Computed values

DFT-PBEsol gives a neutral F interstitial in In3PAs2 in P63mc (36-atom cell, from the pure elements) a formation energy of -2.23 eV.
PET-MAD-S 1.6 (machine-learned potential) predicts that neutral interstitial titanium (Ti<sub>i</sub>) in Ba<sub>2</sub>TiNbO<sub>6</sub> in Fm-3m, no. 225 (40-site supercell, all Δμ = 0 relative to the elemental phases) has a formation energy of 4.95 eV.
DFT-r2SCAN gives a neutral vacancy on the silver sublattice (VAg) in Rb<sub>2</sub>AgBr<sub>3</sub>Cl in Amm2, no. 38 (28-site supercell, all Δμ = 0 relative to the elemental phases) a formation energy of 2.04 eV.
DFT-HSE06 gives neutral antisite gold on the silver sublattice (AuAg) (site 2 of 2) in PdAu<sub>12</sub>Ag<sub>3</sub> in P4/mmm, no. 123 (32-site supercell, all Δμ = 0 relative to the elemental phases) (remark: doubtful: it includes the strain energy of another functional's geometry) a formation energy of 0.17 eV.